Calculated properties

compound; symmetry; theory; quadrupolar splitting (QS) of tin-119 [mm/s]
monoclinic HO3PSn; Cc; r²SCAN+rVV10; 2.05
cubic K2O3Sn2; I213; r²SCAN+rVV10; 1.82